| crystal | symmetry | system | functional | remark | work function [eV] | measured |
|---|---|---|---|---|---|---|
| ZrSiC₂ | R3m | (112̄0) facet, film thickness 4.9 Å | optB88-vdW | - | 3.53 | - |
| C | R-3m | sheet, 1 layer | LDA | doubtful | 4.65 | C (graphene): work function 4.5 eV (monolayer, pristine, undoped) |
| C40 tantalum disilicide | - | (0001) facet, film thickness 10.9 Å | PW91 | - | 4.04 | TaSi2 (P6222): work function 4.71 eV (298 K) |
| Ag | R-3m | (0001) surface, 21.0 Å film | revPBE | - | 4.30 | Ag (phase not stated): work function 4.6 eV (polycrystal, Richardson value with fitted prefactor, thermionic emission) |
| HfZr2CN2 | Imm2 | (010) surface, 6.9 Å film | PBEsol | - | 2.65 | - |
| HfNbC₂ | - | (112̄0) surface slab, slab thickness ca. 8 Å, Miller indices {110} in the underlying cubic lattice, Ta substitution at the outermost Nb positions | PBE | - | 3.70 | - |
| Cu2CdSn | P-6m2 | (11-20) surface, 4.2 Å film | PBEsol | - | 4.26 | - |
| TaTiSi2 | - | (010) film, about 10 Å thick (on the ordered crystal's own axes) | LDA | - | 4.42 | - |
| Ta₂NbGe₆ | C222 | (001) facet, film thickness 20.4 Å | PBE | - | 4.37 | - |
| marcasite-type nickel diantimonide | - | (100) facet, film thickness 13.1 Å | PBE | - | 4.41 | - |
| Mo6C5 | C2/m | (110) surface, 13.2 Å film | r²SCAN | - | 3.91 | - |
| Ga3Te2Se | - | Sb substituting for Te (site 4 of 4) in a sheet, 25% Sb | LDA | doubtful | 5.12 | - |